Computed values

## TiAu4 (I4/m)
r2SCAN+SOC results
density of states N(E) averaged over approximately EF ± 0.2 eV: 0.625 states/eV per atom

## V2MoS6 (#148)
optB88-vdW results
density of states N(E) averaged over approximately EF ± 0.2 eV: 0.637 states/eV per atom